Calculated properties

## Ba₄In₂Te₂S₅ (P4/mbm, No. 127)
HSEsol results
static dielectric constant: 14

## Fe2V4O13 (P21/c)
r²SCAN+U, with HSE06's ε∞ results
static dielectric constant: 12

## Li₃Nb₃TeO₁₂ (P1, No. 1)
r²SCAN results
static dielectric constant: 32

## SiSeS (P2₁/c, No. 14)
r²SCAN+rVV10 results
static dielectric constant: 6

## magnesium germanium phosphide (I4̄2d, No. 122)
r²SCANh results
static dielectric constant: 10

## KSi2N3 (Cmc21)
r²SCAN results
static dielectric constant: 8

## kesterite copper zinc silicon sulfide (I4̄, No. 82)
r²SCANh results
static dielectric constant: 8

## Ba₂CuScO₄ (P4/mmm, No. 123)
r²SCAN0 results
static dielectric constant: 16

## benitoite-type BaSi₄O₉
r²SCAN results
static dielectric constant: 8

## schafarzikite-type zinc antimonite
r²SCAN results
static dielectric constant: 11

## LuCu3S3 (R-3)
r²SCAN results
static dielectric constant: 15

## sinoite (disilicon dinitride oxide)
GGA-PBEsol results
static dielectric constant: 6
expt.: static permittivity = 6.1 (orthorhombic, ceramic, sintered with Li2O additive)

## alpha-niobium dioxide (I4₁/a, No. 88)
r²SCANh results
static dielectric constant: 26
expt.: static permittivity = 17.5 (low-temperature tetragonal, along c, 298 K, IR reflectance oscillator fit)

## In2SiO5 (Pnnm)
PBE0 results
static dielectric constant: 7

## DyO(NO₃) (Pcca, No. 54)
r²SCANh results
static dielectric constant: 9

## MgTeO₄ (P2/c, No. 13)
HSE results
static dielectric constant: 10

## LiDyO₂ (Pnma, No. 62)
r²SCAN0 results
static dielectric constant: 13

## yavapaiite-type BaGe(PO₄)₂
HSE results
static dielectric constant: 9

## chalcopyrite silver thiogallate (I4̄2d, No. 122)
HSEsol results
static dielectric constant: 8
expt.: static permittivity = 8.37 (chalcopyrite)

## ScGaO₃ (C2/m, No. 12)
r²SCAN results
static dielectric constant: 12

## CdS₂O₃·2H₂O (P2₁/c, No. 14)
r²SCAN+D4 results
static dielectric constant: 7

## Lu3AlO6 (Cmc21)
r²SCAN+rVV10 results
static dielectric constant: 13

## Pb₃Tb₁₄Se₂₄ (C2, No. 5)
r²SCAN+rVV10 results
static dielectric constant: 30

## Mg₂MnF₆ (P3̄1m, No. 162)
r²SCAN+U, with HSE06's ε∞ results
static dielectric constant: 6

## BaAl₄O₇ (C2/c, No. 15)
r²SCAN results
static dielectric constant: 8

## Mg₄ZnSe₅ (Cmc2₁, No. 36)
HSEsol results
static dielectric constant: 7